First-principles data

* gaseous IrH(PF3)3, name: hydridotris(trifluorophosphine)iridium: G0W0@ωB97X-D3(BJ)//ωB97X-D3(BJ) (remark: not checked against measurements) binding energy of occupied level 1, counted from the highest, with levels of like energy grouped 8.7 eV, binding energy of occupied level 2, counted from the highest, with levels of like energy grouped 9.7 eV, binding energy of occupied level 3, counted from the highest, with levels of like energy grouped 11.0 eV, binding energy of occupied level 4, counted from the highest, with levels of like energy grouped 11.3 eV, binding energy of occupied level 5, counted from the highest, with levels of like energy grouped 12.9 eV, binding energy of occupied level 6, counted from the highest, with levels of like energy grouped 14.7 eV